gas-phase reaction Ru(CO)4(CNMe) → Ru(CO)4 + CNMe, CNMe: methyl isocyanide
functional: a collision-limit estimate on ωB97M-V//PBE0-D3(BJ)
remark: not checked against measurements
common logarithm of an upper bound on the high-pressure-limit rate constant in s⁻¹ at 200 °C: 1.6
common logarithm of an upper bound on the high-pressure-limit rate constant in s⁻¹ at 300 °C: 4.5
common logarithm of an upper bound on the high-pressure-limit rate constant in s⁻¹ at 400 °C: 6.6

clean Ru(0001) surface, band of the C-C stretch of CH bonded to two C and Ru (mixed with the skeletal bend at Ru bonded to two C and 9 Ru; the 2nd highest in wavenumber of 3 such; one mode per cell) at the reacting site before the step C5H5* → C5H4* + H* (earlier: Cp is adsorbed alone), 1.0 nm² cell
functional: rev-vdW-DF2
remark: not checked against measurements
surface-normal component of the infrared intensity per cell: 1.4 km/mol

CO-precovered Ir(111) (7.8 CO per nm²) with adsorbed H2, 1.03 nm² cell
functional: r2SCAN+rVV10//rev-vdW-DF2
remark: the same calculation in rev-vdW-DF2 missed its lab check on clean surfaces
E_ads (negative if bound): -0.03 eV
change in adsorption energy relative to the clean surface (positive = weaker binding): 0.02 eV

initially bare Mo(100), then modified (added S: 7.6 per nm²), recoil ejection of S from the surface, kick along the outward normal to the S atom, which has 5 S-Mo bonds to the surface and is outermost, 0.79 nm² cell at 0 K, one trajectory after a recoil of 5.938 eV
functional: r2SCAN molecular dynamics
upward displacement of the S atom at 9 fs: 0.52 Å
upward displacement of the S atom at 19.42 fs: 1.06 Å
upward displacement of the S atom at 32.62 fs: 1.58 Å
upward displacement of the S atom at 47.56 fs: 2.02 Å
upward displacement of the S atom at 71.45 fs: 2.54 Å
upward displacement of the S atom at 101.17 fs: 3.05 Å